First-principles data

Q: What does DFT (r2SCAN) give for AgInW2O8 (space group C2/c, no. 15)?
A: The incompressibility is 130 GPa.